Computed values

Compound & Space group & Functional & Result \\
\hline
CdHgSSe & P3m1 & LDA & elastic constant C44 9.91 GPa; Poisson's ratio (Hill average) 0.413; longitudinal speed of sound in a polycrystal 3.415 km/s; transverse speed of sound in a polycrystal 1.314 km/s; elastic Debye temperature 149.5 K \\
TaCo4Al5 & P4/mmm & PET-OMat-S (machine-learned potential) & elastic constant C44 132.2 GPa; Poisson's ratio (Hill average) 0.259; longitudinal speed of sound in a polycrystal 6.421 km/s; transverse speed of sound in a polycrystal 3.663 km/s; elastic Debye temperature 520.8 K \\
tetragonal Nb₂FePd & P4/mmm & MACE-MPA-0 (machine-learned potential) & elastic constant C44 53.44 GPa; Poisson's ratio (Hill average) 0.383; longitudinal speed of sound in a polycrystal 5.047 km/s; transverse speed of sound in a polycrystal 2.196 km/s; elastic Debye temperature 295.2 K \\
RhCo3Pt & R3m & MACE-MPA-0 (machine-learned potential) & elastic constant C44 72.35 GPa; Poisson's ratio (Hill average) 0.304; longitudinal speed of sound in a polycrystal 5.274 km/s; transverse speed of sound in a polycrystal 2.799 km/s; elastic Debye temperature 396.7 K \\
rhombohedral Ta₃V₃Rh₂ & R32 & MACE-MPA-0 (machine-learned potential) & elastic constant C44 87.72 GPa; Poisson's ratio (Hill average) 0.330; longitudinal speed of sound in a polycrystal 5.224 km/s; transverse speed of sound in a polycrystal 2.632 km/s; elastic Debye temperature 353.0 K \\
tetragonal InSn₃Se₄ & P4/mmm & PET-OMat-S (machine-learned potential) & elastic constant C44 11.30 GPa; Poisson's ratio (Hill average) 0.306; longitudinal speed of sound in a polycrystal 3.519 km/s; transverse speed of sound in a polycrystal 1.862 km/s; elastic Debye temperature 205.5 K \\
hexagonal Mn₅Ir & P6̄2m & MACE-MPA-0 (machine-learned potential) & elastic constant C44 65.86 GPa; Poisson's ratio (Hill average) 0.279; longitudinal speed of sound in a polycrystal 5.219 km/s; transverse speed of sound in a polycrystal 2.890 km/s; elastic Debye temperature 423.4 K \\
hexagonal Nb₂FeGa₃ & P6₃/mmc & PET-OMat-S (machine-learned potential) & elastic constant C44 104.5 GPa; Poisson's ratio (Hill average) 0.249; longitudinal speed of sound in a polycrystal 5.602 km/s; transverse speed of sound in a polycrystal 3.238 km/s; elastic Debye temperature 434.4 K \\
rhombohedral Ti₄MoC₅ & R3̄m & GFN1-xTB (tight binding) & elastic constant C44 130.3 GPa; Poisson's ratio (Hill average) 0.269 \\
Hf4AuC2P & P-6m2 & PET-OMAD-S (machine-learned potential) & elastic constant C44 80.31 GPa; Poisson's ratio (Hill average) 0.295; longitudinal speed of sound in a polycrystal 4.623 km/s; transverse speed of sound in a polycrystal 2.492 km/s; elastic Debye temperature 332.7 K \\
tetragonal TaMo₂ & P4/mmm & SevenNet-0 (machine-learned potential) & elastic constant C44 21.27 GPa; Poisson's ratio (Hill average) 0.436; longitudinal speed of sound in a polycrystal 4.642 km/s; transverse speed of sound in a polycrystal 1.559 km/s; elastic Debye temperature 206.5 K \\
tetragonal Pt₄Pd₃Sb & I4/mmm & PET-OMat-S (machine-learned potential) & elastic constant C44 51.29 GPa; Poisson's ratio (Hill average) 0.418; longitudinal speed of sound in a polycrystal 3.792 km/s; transverse speed of sound in a polycrystal 1.424 km/s; elastic Debye temperature 190.6 K \\